First-principles data

With DFT-r2SCAN, we obtain for a sodium atom occupying a tantalum lattice site in CuAl2-type Ta2Ni in I4/mcm (1 in 16) a mean density of states in a window of roughly ±0.4 eV centred on EF of 0.857 states/eV per atom.
With DFT (LDA), we obtain for TaNb2W2Mo in Amm2 a mean density of states in a window of roughly ±0.4 eV centred on EF of 0.704 states/eV per atom.
With DFT-PBEsol, we obtain for As substituting for P (site 4 of 4) in In2GaBP4 in Pm (1 in 16) a calculated widest band gap in the vicinity of the Fermi level of 0.226 eV and a calculated energy of the lowest unoccupied state relative to the highest occupied state of 0.226 eV.
Calculations on a (0001) film of VCo3 (about 14 Å thick) with DFT-r2SCAN (remark: doubtful) yield a total magnetic moment per atom of 0.53 μ_B/atom.
Calculations on a sheet of GeRhTe3 in R-3 (1 layer) with DFT-r2SCAN yield an ionization energy of 4.99 eV.
With DFT (LDA), we obtain for a (11-20) thin film of IrCu3Al6 (about 8 Å thick, with Co for the outermost Al) a work function Φ of 4.65 eV.
With DFT-r2SCAN, we obtain for Al substituting for Sn in SnSi7 in P21/m (25% Al) a mean density of states in a window of roughly ±0.4 eV centred on EF of 0.065 states/eV per atom.
With DFT-HSE06, we obtain for a (11-20)-oriented LaPt4CuGa2 surface in R-3m (10.6 Å film) a work function Φ of 4.41 eV.
Calculations on a neutral vacancy on the oxygen sublattice in a sheet of H3OBr (35-atom cell, from the pure elements) with DFT-HSE06 yield a defect formation energy of 4.77 eV.
Calculations on a (1 0 1)-oriented Cu2PSe4 surface in I-42m (4.8 Å film) with DFT-PBEsol yield a mean density of states in a window of roughly ±0.2 eV centred on EF of 0.607 states/eV per atom.
Calculations on TiMo3S5Se3 in Cm with r²SCAN+rVV10 yield a lattice parameter a of 25.57 angstrom, a lattice constant b of 3.253 angstrom and a c-axis lattice parameter of 5.675 angstrom.
With DFT-r2SCAN, we obtain for CuI2Cl in P2_1/m a bulk modulus K of 20 GPa.